## C at the Σ7 (21-30)[0001] symmetric tilt grain boundary in hcp Ru, substituting for Ru 0.4 Å from the boundary plane, one solute atom per 0.61 nm²
DFT (r2SCAN) results
remark: this method missed its lab check; the solute relaxes over 1 Å off that site
solute binding energy relative to an interstitial site in bulk Ru, negative if bound: -0.53 eV